{"formula": "Ag₂TaSbO₆", "sg": "R3̄", "xc": "r2SCAN+rVV10", "atomic volume [Å³ per atom]": 11.8}
{"formula": "Bi₂S₅", "sg": "I4", "xc": "r2SCAN+rVV10", "atomic volume [Å³ per atom]": 28.8}